With DFT-r2SCAN, we obtain for I interstitial migration in orthorhombic TiSi<sub>2</sub> (No. 70) (resting state: I_Si + kicked-out Si, values at the highest TS for 3D diffusion, I coordination: 4 Si + 5 Ti, off-lattice host Si) a vibrational energy ħω of I in the fixed host (lowest of three modes) of 17 meV, a vibrational energy ħω of I in the fixed host (middle of three modes) of 19 meV and a vibrational energy ħω of I in the fixed host (highest of three modes) of 25 meV.